Computed values

Ag1 Cu3 O4 in Cmmm by MACE-MPA-0 (machine-learned potential) -> E$_{form}$ -0.6 eV/atom